Computed values

MACE-MPA-0 (machine-learned potential) gives antiperovskite Ba₃SnO a bulk modulus B0 of 40 GPa.